Calculated properties

| Formula | Space group | Case | Theory | Sb isomer shift relative to InSb [mm/s] | Electric quadrupole interaction parameter eQV_zz for antimony [mm/s] | Principal component of the electric field gradient at the antimony site [×10²¹ V/m²] | Quadrupole asymmetry parameter for antimony |
|---|---|---|---|---|---|---|---|
| Hf4ZnC2Sb | P-6m2 | 121Sb Mössbauer spectrum | DFT-r2SCAN | 0.23 | 9.62 | -21.9 | 0.00 |
| Ca4BiSbS | I4mm | 121Sb Mössbauer spectrum | r²SCAN+rVV10 | 1.39 | 5.05 | -11.5 | 0.00 |
| monoclinic La4SiSb | C2/c, monoclinic | 121Sb nuclear gamma resonance (NGR) spectrum | DFT-r2SCAN | 1.28 | -2.74 | 6.24 | 0.40 |
| tetragonal Sr2MnSbO6 | I4/m, tetragonal | 121Sb nuclear gamma resonance (NGR) spectrum | DFT-r2SCAN | 8.01 | 4.40 | -10.0 | 0.00 |
| Ti5Ga2Sb2 | Cmce | 121Sb Mössbauer spectrum | DFT-r2SCAN | 1.39 | -3.52 | 8.03 | 0.65 |
| monoclinic TiSbS4 | P2/m, monoclinic | 121Sb nuclear gamma resonance (NGR) spectrum | r²SCAN+rVV10 | -1.87 | -1.27 | 2.91 | 0.69 |
| rhombohedral Tl3TiSb3S8 | R-3m, rhombohedral | 121Sb nuclear gamma resonance (NGR) spectrum | r²SCAN+rVV10 | -7.90 | 0.86 | -1.96 | 0.70 |
| Y2AlSb | Amm2 | 121Sb Mössbauer spectrum | r²SCAN+rVV10 | 1.77 | 3.35 | -7.64 | 0.32 |